Calculated properties

LaPt2Cu (space group R-3m)
functional: r²SCAN
electrons per atom (filled shells, La 5d): 2.0
band centre from the Fermi level (filled shells, La 5d): -2.78 eV
electrons per atom (filled shells, La 4f): 0.2
band centre from the Fermi level (filled shells, La 4f): -2.20 eV
electrons per atom (filled shells, Pt 5d): 9.1
band centre from the Fermi level (filled shells, Pt 5d): -3.01 eV

C₁₉H₁₅F₃N₂ (space group P1̄, no. 2)
functional: r²SCAN+rVV10
electrons per atom (filled shells, C 2p): 2.7
band centre from the valence band top (filled shells, C 2p): -5.37 eV
electrons per atom (filled shells, H 1s): 0.7
band centre from the valence band top (filled shells, H 1s): -6.09 eV
electrons per atom (filled shells, N 2p): 3.2
band centre from the valence band top (filled shells, N 2p): -4.57 eV

GaAu₄Mg₂Y (space group R3̄m, no. 166)
functional: r²SCAN
electrons per atom (filled shells, Ga 4p): 2.8
band centre from the Fermi level (filled shells, Ga 4p): -3.95 eV

Ca2HfZrP4 (space group P2/m)
functional: r²SCAN
electrons per atom (filled shells, Hf 5d): 2.8
electrons per atom (filled shells, Zr 4d): 2.8
electrons per atom (filled shells, P 3p): 4.3
band centre from the Fermi level (filled shells, P 3p): -2.48 eV

OsPb₂LiO₆ (space group I4/m, no. 87)
functional: r²SCAN
electrons per atom (filled shells, O 2p): 4.9
band centre from the Fermi level (filled shells, O 2p): -3.81 eV

K2LaReO6 (space group Fm-3m)
functional: r²SCAN
electrons per atom (filled shells, Re 5d): 3.7
band centre from the valence band top (filled shells, Re 5d): -4.64 eV
electrons per atom (filled shells, O 2p): 4.8
band centre from the valence band top (filled shells, O 2p): -1.94 eV

SrGa2As2O7 (space group R32)
functional: r²SCAN
electrons per atom (filled shells, As 4p): 1.7
band centre from the valence band top (filled shells, As 4p): -3.50 eV
electrons per atom (filled shells, O 2p): 5.0
band centre from the valence band top (filled shells, O 2p): -2.74 eV

InRu₆Zr₅ (space group Immm, no. 71)
functional: r²SCAN
electrons per atom (filled shells, In 5p): 2.2
band centre from the Fermi level (filled shells, In 5p): -3.27 eV

Ni₄MnLa (space group Cmmm, no. 65)
functional: r²SCAN
electrons per atom (filled shells, Ni 3d): 8.9
band centre from the Fermi level (filled shells, Ni 3d): -1.80 eV

URh₂O₆ (space group P4₂/mnm, no. 136)
functional: r²SCAN
electrons per atom (filled shells, O 2p): 4.6
band centre from the valence band top (filled shells, O 2p): -4.53 eV

Sr₂TeSe (space group R3̄m, no. 166)
functional: r²SCAN+rVV10
electrons per atom (filled shells, Te 5s): 1.8
band centre from the valence band top (filled shells, Te 5s): -9.65 eV
electrons per atom (filled shells, Te 5p): 5.4
band centre from the valence band top (filled shells, Te 5p): -1.20 eV
electrons per atom (filled shells, Se 4p): 5.4
band centre from the valence band top (filled shells, Se 4p): -1.71 eV

Fe₂Lu (space group P6₃/mmc, no. 194)
functional: r²SCAN
electrons per atom (filled shells, Lu 5d): 2.4
band centre from the Fermi level (filled shells, Lu 5d): -1.87 eV
electrons per atom (filled shells, Lu 4f): 14
band centre from the Fermi level (filled shells, Lu 4f): -4.04 eV
electrons per atom (filled shells, Fe 3d): 6.8
band centre from the Fermi level (filled shells, Fe 3d): -2.03 eV

VFeIrPt (space group Pmmm)
functional: r²SCAN
electrons per atom (filled shells, Pt 5d): 8.9
band centre from the Fermi level (filled shells, Pt 5d): -4.28 eV

AlMn₅Zr (space group Pnma, no. 62)
functional: r²SCAN
electrons per atom (filled shells, Zr 4d): 3.3
band centre from the Fermi level (filled shells, Zr 4d): -2.00 eV
electrons per atom (filled shells, Mn 3d): 5.7
band centre from the Fermi level (filled shells, Mn 3d): -2.87 eV
electrons per atom (filled shells, Al 3p): 2.8
band centre from the Fermi level (filled shells, Al 3p): -3.06 eV

C₂₄H₂₄CoN₆O₄ (space group P1̄, no. 2)
functional: r²SCAN+rVV10
electrons per atom (filled shells, C 2p): 2.6
band centre from the valence band top (filled shells, C 2p): -6.00 eV
electrons per atom (filled shells, O 2p): 4.7
band centre from the valence band top (filled shells, O 2p): -4.38 eV

YSeO₃F (space group P1̄, no. 2)
functional: r²SCAN
electrons per atom (filled shells, F 2p): 5.6
band centre from the valence band top (filled shells, F 2p): -3.46 eV

V₂FrSbO₈ (space group P3̄, no. 147)
functional: r²SCAN
electrons per atom (filled shells, V 3d): 2.9
band centre from the valence band top (filled shells, V 3d): -2.77 eV
electrons per atom (filled shells, Sb 5s): 0.6
band centre from the valence band top (filled shells, Sb 5s): -7.83 eV
electrons per atom (filled shells, Sb 5p): 1.0
band centre from the valence band top (filled shells, Sb 5p): -4.81 eV

GaIn₃Sb₄ (space group P4̄3m, no. 215)
functional: r²SCAN+rVV10
electrons per atom (filled shells, In 5s): 1.1
band centre from the valence band top (filled shells, In 5s): -5.98 eV
electrons per atom (filled shells, In 5p): 1.9
electrons per atom (filled shells, Ga 4s): 1.2
band centre from the valence band top (filled shells, Ga 4s): -6.91 eV
electrons per atom (filled shells, Ga 4p): 2.0

HgMgSe₂ (space group Cm, no. 8)
functional: r²SCAN+rVV10
electrons per atom (filled shells, Hg 5d): 9.9
band centre from the valence band top (filled shells, Hg 5d): -6.35 eV
electrons per atom (filled shells, Se 4p): 5.2
band centre from the valence band top (filled shells, Se 4p): -1.97 eV

ZnCu₂Nb (space group P4/mmm, no. 123)
functional: r²SCAN
electrons per atom (filled shells, Nb 4d): 4.5
band centre from the Fermi level (filled shells, Nb 4d): -2.19 eV
electrons per atom (filled shells, Cu 3d): 9.7
band centre from the Fermi level (filled shells, Cu 3d): -3.36 eV
electrons per atom (filled shells, Zn 3d): 10
band centre from the Fermi level (filled shells, Zn 3d): -7.67 eV

PdNiZr (space group C2/m, no. 12)
functional: r²SCAN
electrons per atom (filled shells, Zr 4d): 3.0
band centre from the Fermi level (filled shells, Zr 4d): -2.47 eV
electrons per atom (filled shells, Ni 3d): 8.8
band centre from the Fermi level (filled shells, Ni 3d): -1.62 eV
electrons per atom (filled shells, Pd 4d): 9.3
band centre from the Fermi level (filled shells, Pd 4d): -3.26 eV

YInGe (space group Cmcm)
functional: r²SCAN
electrons per atom (filled shells, Y 4d): 2.1
band centre from the Fermi level (filled shells, Y 4d): -2.32 eV
electrons per atom (filled shells, In 5s): 1.1
band centre from the Fermi level (filled shells, In 5s): -5.82 eV
electrons per atom (filled shells, In 5p): 2.0
band centre from the Fermi level (filled shells, In 5p): -3.78 eV

V₃Mg₄NaO₁₂ (space group I4̄2d, no. 122)
functional: r²SCAN
electrons per atom (filled shells, V 3d): 2.9
band centre from the valence band top (filled shells, V 3d): -3.04 eV
electrons per atom (filled shells, O 2p): 5.0
band centre from the valence band top (filled shells, O 2p): -1.94 eV

CuH₄P₂O₆ (space group P2₁/c, no. 14)
functional: r²SCAN
electrons per atom (filled shells, Cu 3d): 9.2
band centre from the valence band top (filled shells, Cu 3d): -1.75 eV
electrons per atom (filled shells, H 1s): 0.7
band centre from the valence band top (filled shells, H 1s): -5.65 eV
electrons per atom (filled shells, P 3p): 1.5
band centre from the valence band top (filled shells, P 3p): -6.17 eV

Sn₂Cu₅Sc (space group P4/mmm, no. 123)
functional: r²SCAN
electrons per atom (filled shells, Sc 3d): 2.1
band centre from the Fermi level (filled shells, Sc 3d): -2.19 eV
electrons per atom (filled shells, Cu 3d): 9.8
band centre from the Fermi level (filled shells, Cu 3d): -3.39 eV
electrons per atom (filled shells, Sn 5s): 1.5
band centre from the Fermi level (filled shells, Sn 5s): -8.40 eV

Ag₂Rh₂La₅ (space group Cmce, no. 64)
functional: r²SCAN
electrons per atom (filled shells, La 5d): 2.2
band centre from the Fermi level (filled shells, La 5d): -1.88 eV
electrons per atom (filled shells, La 4f): 0.2
band centre from the Fermi level (filled shells, La 4f): -1.81 eV
electrons per atom (filled shells, Rh 4d): 8.3
band centre from the Fermi level (filled shells, Rh 4d): -2.59 eV

Ni3Ti-type Pt₃Zr
functional: r²SCAN
electrons per atom (filled shells, Zr 4d): 2.9
band centre from the Fermi level (filled shells, Zr 4d): -3.95 eV
electrons per atom (filled shells, Pt 5d): 9.0
band centre from the Fermi level (filled shells, Pt 5d): -3.86 eV

GdCuSnSe2S (space group Cmcm)
functional: r²SCAN
electrons per atom (filled shells, Gd 5d): 2.0
electrons per atom (filled shells, Gd 4f): 7.1
band centre from the valence band top (filled shells, Gd 4f): -4.98 eV
electrons per atom (filled shells, Cu 3d): 9.7
band centre from the valence band top (filled shells, Cu 3d): -2.03 eV
electrons per atom (filled shells, Sn 5s): 1.9

C₁₁H₇Br₂N₅O₆ (space group P1̄, no. 2)
functional: r²SCAN+rVV10
electrons per atom (filled shells, N 2p): 2.9
band centre from the valence band top (filled shells, N 2p): -6.08 eV
electrons per atom (filled shells, Br 4p): 5.0
band centre from the valence band top (filled shells, Br 4p): -2.56 eV

In₄Ag₃Ba (space group P4/mmm, no. 123)
functional: r²SCAN
electrons per atom (filled shells, In 5p): 2.2
band centre from the Fermi level (filled shells, In 5p): -2.85 eV

Ti2VCo3 (space group P4/mmm)
functional: r²SCAN
electrons per atom (filled shells, Ti 3d): 3.0
band centre from the Fermi level (filled shells, Ti 3d): -2.37 eV
electrons per atom (filled shells, V 3d): 4.0
band centre from the Fermi level (filled shells, V 3d): -1.85 eV
electrons per atom (filled shells, Co 3d): 7.8
band centre from the Fermi level (filled shells, Co 3d): -2.57 eV

Tl2TbBiSe4 (space group P2/m)
functional: r²SCAN+rVV10
electrons per atom (filled shells, Bi 6p): 2.2
electrons per atom (filled shells, Se 4p): 4.6
band centre from the valence band top (filled shells, Se 4p): -2.54 eV